ordered AlP0.2As0.8 (space group I-4m2) | MS2 (remark: doubtful: it includes the strain energy of another functional's geometry) | E_form -0.63 eV atom⁻¹
CoNi2Cu3 (space group Pmmm) | DFT-PBE | E_form 0.03 eV atom⁻¹
AlGa2B3P6 (space group Cm) | PET-MAD-S 1.6+D3(BJ) (machine-learned potential) | E_form -0.27 eV atom⁻¹
ordered HfSnSe1.5S2.5 (space group Cm) | DFT (r2SCAN) (remark: doubtful: it includes the strain energy of another functional's geometry) | E_form -1.04 eV atom⁻¹